Simulation summary

| crystal | space group | functional | result |
|---|---|---|---|
| Li3In2 | R-3m | r2SCAN | calculated bandgap energy 0.00 eV |
| orthorhombic CaHfO3 | Pnma | r2SCAN | compression modulus 170 GPa |